Calculated properties

Formula & Space group & Case & Theory & Remark & Huang–Rhys S of the final charge state -1 after a vertical transition at the geometry of charge state -2 & Energy of the effective phonon mode at charge -1, 1D configuration coordinate for the -1/-2 transition [meV] & Huang–Rhys S of the final charge state -2 after a vertical transition at the geometry of charge state -1 & Energy of the effective phonon mode at charge -2, 1D configuration coordinate for the -1/-2 transition [meV] & Emission linewidth at 0 K for electron capture by the -1 charge state [eV] & Free-to-bound emission linewidth at 0 K (hole capture in charge state -2) [eV] \\
\hline
quartz (SiO$_2$) & No. 154 & Ag$_{Si}$, net magnetization 0 μB (q = -1), 1 μB (q = -2) & DD-r²SCAN & a lower electronic state was found; one vibration describes it poorly; such values missed their lab check & 75 & 16 & 90 & 17 & 0.50 & 0.51 \\